Calculations on Ge on N's site in wurtzite GaN (P63mc) (net spin 1 μB at charge +4 and 2 μB at charge +3, in a metastable form at charge +4) with HISS + one-dimensional multiphonon theory with HSE06 coupling (remark: it has rearranged away from the named sites; one charge is never the lowest (negative U); the same atoms are lower as another defect; the spin is unsure; a lower electronic state was found; one vibration describes it poorly; from an extrapolated curve; other routes probably dominate; depends on where the coupling is taken; such values missed their lab check badly, and real capture can be far faster) yield a direct multiphonon-emission cross section for conduction-band electron capture at 300 K, q = +4 of 4.1e-21 cm².

Calculations on Va_{O} in quartz (SiO2) (P3_221) (total magnetization (μB): 1 for q = +1, 0 for q = 0, metastable minimum for q = +1) with HISS + one-dimensional multiphonon theory with HSE06 coupling (remark: one charge is never the lowest (negative U); from an extrapolated curve; such values missed their lab check badly, and real capture can be far faster) yield a direct multiphonon-emission cross section for valence-band hole capture at 300 K, q = 0 of 7e-16 cm².

Calculations on the (Va_{C} + Va_{Si}) complex in 4H-SiC (kk configuration on the C and Si sublattices, M = 1 μ_B (q = -1) and 0 μ_B (q = -2), metastable structure at q = -2) with DD-r2SCAN + one-dimensional multiphonon theory with HSE06 coupling (remark: such values missed their lab check badly, and real capture can be far faster) yield a direct multiphonon-emission cross section for conduction-band electron capture at 300 K, q = -1 of 3.1e-19 cm².

With HSE06 + one-dimensional multiphonon theory, we obtain for S_{O} in baddeleyite (ZrO2) (oxygen site having 3 zirconium neighbours, mean distance 2.09 Å, excess of spin-up over spin-down worth 0 μB at charge +2 and 1 μB at charge +1) (remark: it has rearranged away from the named sites; one charge is never the lowest (negative U); other routes probably dominate; such values missed their lab check badly, and real capture can be far faster) a direct multiphonon-emission cross section for conduction-band electron capture at 300 K, q = +2 of 1.2e-15 cm², a direct multiphonon-emission cross section for conduction-band electron capture at 150 K, q = +2 of 2e-15 cm², a direct multiphonon-emission cross section for conduction-band electron capture at 450 K, q = +2 of 1e-15 cm², an electron capture coefficient C_n at 300 K by direct multiphonon capture, initial charge state +2 of 7.8e-09 cm³/s and a local Arrhenius activation energy of the electron-capture cross-section σ_n at about 300 K, trap charge +2 before capture of -0.01 eV.

With DD-r2SCAN + one-dimensional multiphonon theory with HSE06 coupling, we obtain for P_{Al} in α-Al2O3 (net spin moment: 0 μB for charge +2, 1 μB for charge +1) (remark: one charge is never the lowest (negative U); the carrier changes its orbital on the way; from an extrapolated curve; near or past the s-wave limit, so it only shows fast capture; such values missed their lab check badly, and real capture can be far faster) a direct multiphonon-emission cross section for conduction-band electron capture at 300 K, q = +2 of 7.9e-13 cm².

With DD-r2SCAN + one-dimensional multiphonon theory with HSE06 coupling, we obtain for N_{i} in monoclinic Ga2O3 (total magnetization (μB): 0 for q = +3, 1 for q = +2, metastable minimum for q = +3) (remark: the same atoms are lower as another defect; from an extrapolated curve; other routes probably dominate; depends on where the coupling is taken; such values missed their lab check badly, and real capture can be far faster) a direct multiphonon-emission cross section for conduction-band electron capture at 300 K, q = +3 of 1.3e-20 cm².

Calculations on P_{O} in MgO (net spin moment: 0 μB for charge +3, 1 μB for charge +2) with HSE06 + one-dimensional multiphonon theory (remark: it has rearranged away from the named sites; a lower electronic state was found; one charge is never the lowest (negative U); the carrier changes its orbital on the way; one vibration describes it poorly; the repulsion is overstated; depends on where the coupling is taken; such values missed their lab check badly, and real capture can be far faster) yield a direct multiphonon-emission cross section for valence-band hole capture at 300 K, q = +2 of 1.1e-22 cm², a direct multiphonon-emission cross section for valence-band hole capture at 450 K, q = +2 of 1.3e-21 cm², a hole trapping coefficient at 300 K via direct multiphonon emission, trap charge state +2 prior to capture of 8.6e-16 cm³/s and an apparent activation energy E_σ for hole capture at charge +2, from the cross-section near 300 K of 0.17 eV.

Calculations on Ti_{Si} in Si (net spin moment: 0 μB for charge 0, 1 μB for charge -1) with HISS + one-dimensional multiphonon theory with HSE06 coupling (remark: from an extrapolated curve; other routes probably dominate; such values missed their lab check badly, and real capture can be far faster) yield a direct multiphonon-emission cross section for conduction-band electron capture at 300 K, q = 0 of 6.7e-23 cm².

Calculations on N_{Si} in β-Si3N4 (P6_3/m) (net spin moment: 0 μB for charge -1, 1 μB for charge -2) with r2SCAN + one-dimensional multiphonon theory with HSE06 coupling (remark: depends on where the coupling is taken; such values missed their lab check badly, and real capture can be far faster) yield a direct multiphonon-emission cross section for conduction-band electron capture at 300 K, q = -1 of 5.6e-23 cm².

With HSE06 + one-dimensional multiphonon theory, we obtain for H_{i} in sinoite (Si2N2O) (net spin moment: 0 μB for charge +1, 1 μB for charge 0) (remark: a lower electronic state was found; one charge is never the lowest (negative U); the carrier changes its orbital on the way; one vibration describes it poorly; from an extrapolated curve; other routes probably dominate; such values missed their lab check badly, and real capture can be far faster) a direct multiphonon-emission cross section for conduction-band electron capture at 300 K, q = +1 of 2.6e-15 cm², a direct multiphonon-emission cross section for conduction-band electron capture at 150 K, q = +1 of 5.2e-15 cm², a direct multiphonon-emission cross section for conduction-band electron capture at 450 K, q = +1 of 1.8e-15 cm², an electron capture coefficient C_n at 300 K by direct multiphonon capture, initial charge state +1 of 4.5e-08 cm³/s and a local Arrhenius activation energy of the electron-capture cross-section σ_n at about 300 K, trap charge +1 before capture of -0.03 eV.

Calculations on C_{i} in AlN (total magnetization (μB): 2 for q = 0, 1 for q = -1, metastable minimum for q = 0) with r2SCAN + one-dimensional multiphonon theory with HSE06 coupling (remark: the spin is unsure; other routes probably dominate; such values missed their lab check badly, and real capture can be far faster) yield a direct multiphonon-emission cross section for valence-band hole capture at 300 K, q = -1 of 3.2e-22 cm².

With HSE06 + one-dimensional multiphonon theory, we obtain for Li on Zn's site next to a vacancy of In in InGaZnO4 (P2/m) (with its cations ordered, on the In site with 6 O neighbours at a mean 2.19 Å, net spin 3 μB at charge +1 and 2 μB at charge 0) (remark: the same atoms are lower as another defect; from an extrapolated curve; other routes probably dominate; such values missed their lab check badly, and real capture can be far faster) a direct multiphonon-emission cross section for conduction-band electron capture at 300 K, q = +1 of 3.9e-20 cm², a direct multiphonon-emission cross section for conduction-band electron capture at 150 K, q = +1 of 3.2e-21 cm², a direct multiphonon-emission cross section for conduction-band electron capture at 450 K, q = +1 of 2.4e-19 cm², an electron capture coefficient C_n at 300 K by direct multiphonon capture, initial charge state +1 of 9.1e-13 cm³/s and a local Arrhenius activation energy of the electron-capture cross-section σ_n at about 300 K, trap charge +1 before capture of 0.12 eV.

Calculations on Ir_{i} in monoclinic HfO2 (P2_1/c) (net spin moment: 0 μB for charge +1, 1 μB for charge 0) with HISS + one-dimensional multiphonon theory with HSE06 coupling (remark: one charge is never the lowest (negative U); the carrier changes its orbital on the way; from an extrapolated curve; near or past the s-wave limit, so it only shows fast capture; such values missed their lab check badly, and real capture can be far faster) yield a direct multiphonon-emission cross section for conduction-band electron capture at 300 K, q = +1 of 4.4e-15 cm².

With HSE06 + one-dimensional multiphonon theory, we obtain for a vacancy of Si next to interstitial F in zinc-blende SiGe (F-43m) (an ordered alloy, net spin 0 μB at charge +1 and 1 μB at charge 0) (remark: the same atoms are lower as another defect; the carrier changes its orbital on the way; from an extrapolated curve; other routes probably dominate; such values missed their lab check badly, and real capture can be far faster) a direct multiphonon-emission cross section for conduction-band electron capture at 300 K, q = +1 of 1.5e-19 cm², a direct multiphonon-emission cross section for conduction-band electron capture at 150 K, q = +1 of 8.8e-23 cm², a direct multiphonon-emission cross section for conduction-band electron capture at 450 K, q = +1 of 4.9e-18 cm², an electron capture coefficient C_n at 300 K by direct multiphonon capture, initial charge state +1 of 3e-12 cm³/s and a local Arrhenius activation energy of the electron-capture cross-section σ_n at about 300 K, trap charge +1 before capture of 0.25 eV.

Calculations on P on Si's site in HfSiO4 (I41/amd) (net spin 1 μB at charge 0 and 0 μB at charge -1) with r2SCAN + one-dimensional multiphonon theory with HSE06 coupling (remark: one charge is never the lowest (negative U); it has rearranged away from the named sites; one vibration describes it poorly; other routes probably dominate; depends on where the coupling is taken; such values missed their lab check badly, and real capture can be far faster) yield a direct multiphonon-emission cross section for valence-band hole capture at 300 K, q = -1 of 8.6e-17 cm².

Calculations on Cr_{In} in bixbyite In2O3 (Ia-3) (6-fold O-coordinated In site, mean distance 2.19 Å, total magnetic moment 2 μB for q = +1 and 3 μB for q = 0, metastable configuration for q = 0) with r2SCAN + one-dimensional multiphonon theory with HSE06 coupling (remark: the host also self-traps holes; from an extrapolated curve; such values missed their lab check badly, and real capture can be far faster) yield a direct multiphonon-emission cross section for valence-band hole capture at 300 K, q = 0 of 7.5e-16 cm².

With DD-r2SCAN + one-dimensional multiphonon theory with HSE06 coupling, we obtain for Mn_{Hf} in ordered Hf0.5Zr0.5O2 (Pc) (net spin moment: 3 μB for charge 0, 4 μB for charge -1) (remark: the host also self-traps holes; near or past the s-wave limit, so it only shows fast capture; such values missed their lab check badly, and real capture can be far faster) a direct multiphonon-emission cross section for valence-band hole capture at 300 K, q = -1 of 2e-15 cm².

Calculations on Rh_{Zn} in ZnO (net spin moment: 2 μB for charge +1, 3 μB for charge 0) with HSE06 + one-dimensional multiphonon theory (remark: a lower electronic state was found; one vibration describes it poorly; other routes probably dominate; such values missed their lab check badly, and real capture can be far faster) yield a direct multiphonon-emission cross section for conduction-band electron capture at 300 K, q = +1 of 7e-18 cm², a direct multiphonon-emission cross section for conduction-band electron capture at 150 K, q = +1 of 2.3e-20 cm², a direct multiphonon-emission cross section for conduction-band electron capture at 450 K, q = +1 of 6e-17 cm², an electron capture coefficient C_n at 300 K by direct multiphonon capture, initial charge state +1 of 1.6e-10 cm³/s and a local Arrhenius activation energy of the electron-capture cross-section σ_n at about 300 K, trap charge +1 before capture of 0.17 eV.